{"formula": "a-GaZnO (Ga:Zn = 5:1)", "case": "O atom (bonded to 2 Ga and 1 Zn; 2.82 Å from the defect) at an O vacancy with one H 2.2 Å away (charge -1; as H on metal; the missing O was bonded to 2 Ga and 1 Zn; the metals nearest to the vacant site are Ga at 1.4 Å, Ga at 1.6 Å, Zn at 2.4 Å, Ga at 2.7 Å and Zn at 3.1 Å)", "xc": "r2SCAN meta-GGA", "remark": "not checked against measurements; a learned potential made the glass; metals trap two of the electrons; without the cell's charged background, about 0.2 eV higher per unit of positive charge; with the core hole its sign may differ", "initial-state O 1s binding-energy shift (relative to its element's mean in the defect-free film) [eV]": 0.18, "initial-state O 1s binding-energy shift (relative to the same atom without the defect) [eV]": 0.12}
{"formula": "amorphous oxide with a metal composition of In:Ga:Zn = 2:1:3", "case": "O atom (bonded to 1 In, 1 Ga and 2 Zn; 2.56 Å from the defect) at an O vacancy holding one H (charge -1; as H on metal; the missing O was bonded to 2 In and 1 Ga; nearest metals Ga at 2.0 Å, In at 2.4 Å, In at 2.4 Å, Zn at 3.1 Å and Ga at 3.1 Å)", "xc": "r2SCAN meta-GGA", "remark": "not checked against measurements; a learned potential made the glass; it may ionize in a larger cell; metals trap two of the electrons, and in HSE06 such forms are almost never as stable as charge +1; includes a lasting rearrangement of the glass; without the cell's charged background, about 0.2 eV higher per unit of positive charge; with the core hole its sign may differ", "initial-state O 1s binding-energy shift (relative to its element's mean in the defect-free film) [eV]": 0.24, "initial-state O 1s binding-energy shift (relative to the same atom without the defect) [eV]": 0.13}
{"formula": "amorphous form of Ga2O3", "case": "O atom (bonded to 3 Ga; 2.76 Å from the defect) at an O vacancy (charge +2; the missing O was bonded to 3 Ga; nearest metals Ga at 2.2 Å, Ga at 2.5 Å, Ga at 2.5 Å, Ga at 3.0 Å and Ga at 3.6 Å)", "xc": "r2SCAN meta-GGA", "remark": "not checked against measurements; a learned potential made the glass; without the cell's charged background, about 0.2 eV higher per unit of positive charge; with the core hole its sign may differ", "initial-state O 1s binding-energy shift (relative to its element's mean in the defect-free film) [eV]": -0.29, "initial-state O 1s binding-energy shift (relative to the same atom without the defect) [eV]": -0.05}
{"formula": "amorphous oxide with a metal composition of In:Ga:Zn = 10:1:1", "case": "O atom (neighbours In at 2.08 Å (which has 5 O), In at 2.18 Å (5 O), In at 2.25 Å (4 O), In at 2.37 Å (5 O); 2.96 Å from the defect) at an O vacancy holding one H (charge +1; as H on metal; the missing O was bonded to 2 In and 1 Ga; nearest metals In at 1.8 Å, In at 2.2 Å, Ga at 2.8 Å, In at 3.2 Å and In at 3.6 Å)", "xc": "r2SCAN meta-GGA", "remark": "not checked against measurements; a learned potential made the glass; without the cell's charged background, about 0.2 eV higher per unit of positive charge; with the core hole its sign may differ", "initial-state O 1s binding-energy shift (relative to its element's mean in the defect-free film) [eV]": 0.28, "initial-state O 1s binding-energy shift (relative to the same atom without the defect) [eV]": 0.44}
{"formula": "a-InGaO (In:Ga = 1:2)", "case": "O atom (bonded to 1 In and 2 Ga; 3.29 Å from the defect) at interstitial H (charge -1; as a hydroxyl; nearest metals Ga at 2.4 Å, In at 2.8 Å, Ga at 2.9 Å, Ga at 3.1 Å and Ga at 3.4 Å)", "xc": "r2SCAN meta-GGA", "remark": "not checked against measurements; a learned potential made the glass; metals trap two of the electrons, and in HSE06 such forms are almost never as stable as charge +1; without the cell's charged background, about 0.2 eV higher per unit of positive charge; with the core hole its sign may differ", "initial-state O 1s binding-energy shift (relative to its element's mean in the defect-free film) [eV]": -0.85, "initial-state O 1s binding-energy shift (relative to the same atom without the defect) [eV]": 0.01}
{"formula": "amorphous oxide with a metal composition of In:Ga:Zn = 5:1:3", "case": "O atom (bonded to 4 In; 3.46 Å from the defect) at an O vacancy holding one H (charge -1; as H on metal; the missing O was bonded to 2 In, 1 Ga and 1 Zn; nearest metals Ga at 1.8 Å, In at 2.1 Å, In at 2.2 Å, Zn at 2.2 Å and In at 3.5 Å)", "xc": "r2SCAN meta-GGA", "remark": "not checked against measurements; a learned potential made the glass; it may ionize in a larger cell; metals trap two of the electrons, and in HSE06 such forms are almost never as stable as charge +1; without the cell's charged background, about 0.2 eV higher per unit of positive charge; with the core hole its sign may differ", "initial-state O 1s binding-energy shift (relative to its element's mean in the defect-free film) [eV]": -0.34, "initial-state O 1s binding-energy shift (relative to the same atom without the defect) [eV]": -0.11}
{"formula": "a-InZnO (In:Zn = 2:1)", "case": "O atom (bonded to 2 In and 1 Zn; to 2 In and 2 Zn without the defect; 3.08 Å from the defect) at an O vacancy (charge +2; the missing O was bonded to 3 In and 1 Zn; nearest metals In at 2.3 Å, In at 2.3 Å, In at 2.6 Å, Zn at 2.7 Å and In at 3.3 Å)", "xc": "r2SCAN meta-GGA", "remark": "not checked against measurements; a learned potential made the glass; includes a lasting rearrangement of the glass; without the cell's charged background, about 0.2 eV higher per unit of positive charge; with the core hole its sign may differ", "initial-state O 1s binding-energy shift (relative to its element's mean in the defect-free film) [eV]": -0.29, "initial-state O 1s binding-energy shift (relative to the same atom without the defect) [eV]": -0.21}
{"formula": "amorphous oxide with a metal composition of In:Ga:Zn = 1:3:6", "case": "O atom (bonded to 1 Ga and 2 Zn; 2.72 Å from the defect) at interstitial H (charge -1; as H on metal; nearest metals Zn at 1.6 Å, Zn at 1.8 Å, Ga at 2.5 Å, Zn at 3.1 Å and Zn at 3.3 Å)", "xc": "r2SCAN meta-GGA", "remark": "not checked against measurements; a learned potential made the glass; usually not the lowest form at this charge; without the cell's charged background, about 0.2 eV higher per unit of positive charge; with the core hole its sign may differ", "initial-state O 1s binding-energy shift (relative to its element's mean in the defect-free film) [eV]": -0.54, "initial-state O 1s binding-energy shift (relative to the same atom without the defect) [eV]": -0.38}
{"formula": "amorphous In-Ga-Zn oxide (In:Ga:Zn = 3:2:1)", "case": "O atom (bonded to 2 Ga and 1 Zn; 3.37 Å from the defect) at an O vacancy holding one H (charge -1; as H on metal; the missing O was bonded to 1 In, 2 Ga and 1 Zn; nearest metals Ga at 1.8 Å, In at 1.9 Å, Ga at 2.3 Å, Zn at 2.3 Å and Ga at 3.5 Å)", "xc": "r2SCAN meta-GGA", "remark": "not checked against measurements; a learned potential made the glass; metals trap two of the electrons, and in HSE06 such forms are almost never as stable as charge +1; without the cell's charged background, about 0.2 eV higher per unit of positive charge; with the core hole its sign may differ", "initial-state O 1s binding-energy shift (relative to its element's mean in the defect-free film) [eV]": 0.34, "initial-state O 1s binding-energy shift (relative to the same atom without the defect) [eV]": 0.09}
{"formula": "a-GaZnO (Ga:Zn = 2:1)", "case": "O atom (bonded to 2 Ga and 1 Zn; 3.94 Å from the defect) at an O vacancy (charge +2; the missing O was bonded to 3 Ga; nearest metals Ga at 2.0 Å, Ga at 2.5 Å, Ga at 3.1 Å, Ga at 3.5 Å and Ga at 3.5 Å)", "xc": "r2SCAN meta-GGA", "remark": "not checked against measurements; a learned potential made the glass; without the cell's charged background, about 0.2 eV higher per unit of positive charge; with the core hole its sign may differ", "initial-state O 1s binding-energy shift (relative to its element's mean in the defect-free film) [eV]": -0.24, "initial-state O 1s binding-energy shift (relative to the same atom without the defect) [eV]": -0.02}
{"formula": "a-GaZnO (Ga:Zn = 1:2)", "case": "O atom (bonded to 2 Ga and 1 Zn; to 2 Ga and 2 Zn without the defect; 3.90 Å from the defect) at an O vacancy holding one H (charge -1; as H on metal; the missing O was bonded to 1 Ga and 3 Zn; nearest metals Zn at 1.3 Å, Ga at 1.7 Å, Zn at 2.0 Å, Zn at 2.1 Å and Zn at 3.2 Å)", "xc": "r2SCAN meta-GGA", "remark": "not checked against measurements; a learned potential made the glass; it may ionize in a larger cell; metals trap two of the electrons, and in HSE06 such forms are almost never as stable as charge +1; without the cell's charged background, about 0.2 eV higher per unit of positive charge; with the core hole its sign may differ", "initial-state O 1s binding-energy shift (relative to its element's mean in the defect-free film) [eV]": 0.30, "initial-state O 1s binding-energy shift (relative to the same atom without the defect) [eV]": -0.34}
{"formula": "amorphous oxide with a metal composition of In:Ga:Zn = 1:4:1", "case": "O atom (bonded to 2 Ga and 1 Zn; 2.98 Å from the defect) (the lower in shift of 2 such) at an O vacancy holding one H (charge +1; as H on metal; the missing O was bonded to 2 Ga and 1 Zn; nearest metals Ga at 1.9 Å, Ga at 1.9 Å, Zn at 2.3 Å, Zn at 3.6 Å and Zn at 3.7 Å)", "xc": "r2SCAN meta-GGA", "remark": "not checked against measurements; a learned potential made the glass; without the cell's charged background, about 0.2 eV higher per unit of positive charge; with the core hole its sign may differ", "initial-state O 1s binding-energy shift (relative to its element's mean in the defect-free film) [eV]": 0.16, "initial-state O 1s binding-energy shift (relative to the same atom without the defect) [eV]": 0.08}